[r2SCAN+rVV10] Tl5BiSe4 in C2/m: nearest neighbours (Bi–Se) = 2.92 Å, nearest neighbours (Tl–Se) = 2.95 Å